Density: theory against experiment

olivine Tm2ZnS4: experiment: 5.43 g/cm³ (olivine type, experimental density) | calculated: r²SCAN 5.47 g/cm³
nalipoite (NaLi2PO4): experiment: 2.58 g/cm³ (nalipoite, single crystal) | calculated: r²SCAN 2.62 g/cm³
2H-PbI2: experiment: 6.16 g/cm³ (2H); 6.2 g/cm³ (hexagonal, layered); 6.18 g/cm³ (hexagonal) | calculated: optB86b-vdW 6.05 g/cm³; r2SCAN+D3(BJ) 5.943 g/cm³; PBE+D3(BJ) 6.1 g/cm³; r²SCAN 5.64 g/cm³; vdW-DF3-opt2 6.1 g/cm³; HSEsol 5.97 g/cm³; r2SCAN+rVV10 6.03 g/cm³; vdW-DF-cx 6.13 g/cm³
hexagonal PuAl3 (P63/mmc): experiment: 6.894 g/cm³ (hexagonal, form stable below 1188 K, X-ray density) | calculated: r²SCAN 7.01 g/cm³
K2ReF8 (Pnma): experiment: 4.35 g/cm³ | calculated: r2SCAN+rVV10 4.58 g/cm³; r²SCAN 4.41 g/cm³
CsCl-type PuRu: experiment: 14.87 g/cm³ (CsCl type, from X-ray cell) | calculated: PBE 14.79 g/cm³; r²SCAN 14.6 g/cm³
Na2GeO3 (Cmc21): experiment: 3.31 g/cm³ (orthorhombic) | calculated: r2SCANh 3.38 g/cm³; r²SCAN 3.36 g/cm³; PBE 3.19 g/cm³; r2SCAN+U 3.35 g/cm³; PBEsol 3.314 g/cm³; r2SCAN+rVV10 3.4 g/cm³; LDA 3.494 g/cm³; HSE06 3.31 g/cm³
CeBr3 (P63/m): experiment: 5.1 g/cm³ (single crystal) | calculated: r²SCAN 5.07 g/cm³; r2SCAN+U 5.03 g/cm³; PBEsol 5.339 g/cm³
anti-Th3P4-type Yb4As3: experiment: 8.977 g/cm³ (anti-Th3P4 type, powder, X-ray density, Guinier X-ray diffraction) | calculated: r²SCAN 9.08 g/cm³; r2SCAN+rVV10 9.26 g/cm³
Ce3Al (P63/mmc): experiment: 6.342 g/cm³ (hexagonal, X-ray density) | calculated: r²SCAN 7.03 g/cm³; PBE 7.203 g/cm³
K2ZrF6 (Cmcm): experiment: 3.58 g/cm³ (orthorhombic) | calculated: r²SCAN 3.64 g/cm³
Sr2Sn (Pnma): experiment: 4.29 g/cm³ (NiSiTi type, X-ray diffraction) | calculated: PBEsol 4.443 g/cm³; optB88-vdW 4.35 g/cm³; PBE 4.21 g/cm³; r2SCAN+rVV10 4.33 g/cm³; HSE06 4.23 g/cm³; HSEsol 4.4 g/cm³; HSE06+D3 4.59 g/cm³; r²SCAN 4.25 g/cm³